Calculated properties

With r2SCAN+rVV10, we obtain for NbTeSe₄ (C2/c) (remark: doubtful: it includes the strain energy of another functional's geometry) a ΔH_mix relative to TeSe₂ (C2/m) and NbSe₂ (C2/m) of 62.74 meV/atom.
Calculations on Nb₃TeSe₈ (C2/m) with rVV10 (remark: doubtful: the cell and its end members may not have kept one structure) yield a ΔH_mix relative to TeSe₂ (C2/m) and NbSe₂ (C2/m) of 72.81 meV/atom.